Calculated properties

Within HSE06 on r2SCAN geometries, an O atom (bonded to 1 In, 1 Ga and 1 Zn; to 1 In, 1 Ga and 2 Zn without the defect; 2.36 Å from the defect) at an O vacancy holding two H (charge 0; as two H on metals; the missing O was bonded to 1 In, 1 Ga and 2 Zn; nearest metals Ga at 1.9 Å, Zn at 2.2 Å, In at 2.4 Å, Zn at 2.5 Å and Ga at 3.5 Å) in amorphous InGaZnO<sub>4</sub> quenched at 3 K/ps (remark: such values missed their lab check; a learned potential made the glass) is found to have a ¹⁷O NMR quadrupolar coupling parameter C_Q of -2.72 MHz.